Calculated properties

## Lu$_{2}$Hf$_{2}$BS$_{3}$ (space group P-3m1)
DFT-PBE results
incompressibility: 120 GPa